Simulation summary

Compound, Symmetry, Case, Functional, Remark, Result
S in place of one Co atom 4.1 Å below the Al/Co-terminated CoAl(110) surface, -, -, rev-vdW-DF2, -, height of S above the clean surface's top atoms -3.60 Å; displacement of S from the lattice site 0.65 Å; distance from S to the nearest Al 2.28 Å; distance from S to the nearest Co 2.43 Å; Bader charge of S -1.50 e; largest displacement of a host atom 0.46 Å
the reactant complex of the gas-phase protolysis Ti(CH3O)2Br2 + CH3OH → Ti(CH3O)3Br + HBr, -, singlet, r2SCAN-D4//ωB97X-D3(BJ), not checked against measurements, enthalpy at 298 K relative to the separated reactants -52.4 kJ/mol
antiparallel bilayer of CdI2-structured ZnCl2 atop GaS in the AbbA BaC stacking order, -, "sites lettered from the bottom, anions in capitals, strained to a common lattice", DFT (LDA), not checked against measurements, interlayer spacing between the facing atomic planes 3.031 Å; electrostatic potential step (vacuum above minus below) 91.6 mV; interlayer shear mode of rigid layers 16.5 cm-1; interlayer breathing mode of rigid layers 33.5 cm-1
a shorted capacitor of wurtzite Al0.67Sc0.33N (0001) between Pt(111) electrodes, -, "8 cation planes thick, ordered alloy with zigzag chains of the rarer cation, fcc Pt strained to fit the film, abrupt single-domain model, with 1 N removed and 1 O added for each outermost cation at its top interface, polarized toward the top interface", PBEsol on r2SCAN+rVV10 geometries, "not checked against measurements; a band edge is near the Fermi level in r2SCAN+rVV10, so carriers may spill into the film", out-of-plane electric field in the film (negative if it opposes the polarization) -8.5 MV/cm
4H-SiC, P63mc, "C on Si's site next to Sc on Si's site, 4H polytype, charge 0, spin 1/2, on the hexagonal site of Si and the quasi-cubic site of Si, about Cs symmetry, nucleus: C with 4 Si at 1.88 Å, 2.9 Å from the atom with the most spin, mean of 2 alike", PBEsol on HSE06 geometries, -, isotropic ¹³C hyperfine coupling a 15.4 MHz; axial ¹³C hyperfine coupling b (A∥ = a + 2b) 5.55 MHz; net spin on the atom (in its Voronoi cell) 0.052 electrons
amorphous InGaZnO_x (In/Ga/Zn molar ratio 1/3/2), -, "O atom (neighbours Ga at 1.89 Å (which has 4 O), Zn at 1.93 Å (3 O), Ga at 1.96 Å (5 O); 2.99 Å from the defect) at an O vacancy (charge 0; the missing O was bonded to 2 Ga and 1 Zn; nearest metals Ga at 1.5 Å, Ga at 1.6 Å, Zn at 1.9 Å, Ga at 3.5 Å and Zn at 3.5 Å)", DFT-r2SCAN, such values missed their lab check; a learned potential made the glass, quadrupole coupling C_Q of ¹⁷O 5.01 MHz; field-gradient asymmetry η 0.22
ordered Hf0.5Zr0.5O2, Pc, "complex of interstitial H and a substitutional W impurity at the Hf site (H_i–W_Hf), net spin 2 μB at charge -1 and 1 μB at charge -2, in a metastable form at charge -1", DFT-HSE06, such energies were too low in their lab check, vertical photoionization energy (electron release from charge -2) 2.29 eV
reaction Si3H8* → SiH3SiH2* + SiH3* on Si-terminated PtSi(011) (axes b < a < c) precovered with 15.8 Si per nm², -, 1.58 nm² cell, rev-vdW-DF2, this method missed its lab check on clean surfaces' barriers; the surface itself rearranges; the layer rearranges into a lower form than its reference; the search may have missed a lower arrangement of the layer, reverse activation barrier from the separately adsorbed products 2.47 eV
HCOO* dissociation to CO2* + H* at the (100) surface of iridium, -, -, rev-vdW-DF2, not checked against measurements, reaction energy (each species adsorbed separately) 0.07 eV
one adsorbed Cr atom on an Mg(0001) substrate, -, -, r2SCAN+rVV10, this method missed its lab check on barriers, hopping diffusion barrier in the easiest direction 0.003 eV
surface reaction HCOOH* → CHOH* + O* over Rh(111) at a Me-amd coverage of 2.5 per nm², -, "1.57 nm² cell, Me-amd: N,N'-dimethylacetamidinate", RPBE//rev-vdW-DF2, not checked against measurements, reaction energy (each species adsorbed separately) 0.67 eV
amorphous ternary oxide containing indium and zinc in a mole ratio of 1 to 5, -, "O atom (bonded to 1 In and 3 Zn; 3.76 Å from the defect) at an O vacancy (charge +2; the missing O was bonded to 3 In and 1 Zn; nearest metals In at 2.3 Å, In at 2.4 Å, In at 2.7 Å, Zn at 2.8 Å and Zn at 3.2 Å)", DFT-r2SCAN, "not checked against measurements; a learned potential made the glass; without the cell's charged background, about 0.2 eV higher per unit of positive charge; with the core hole its sign may differ", initial-state O 1s binding-energy shift (relative to its element's mean in the defect-free film) 0.46 eV; initial-state O 1s binding-energy shift (relative to the same atom without the defect) -0.05 eV